PdAlTe2 (palladium aluminum telluride) (space group I-42d), (101) surface plane
functional: r2SCAN+rVV10
surface energy γ: 0.22 J m⁻²

KCaSF (space group Pnma), (001) surface plane
functional: r2SCAN meta-GGA
surface energy γ: 0.34 J m⁻²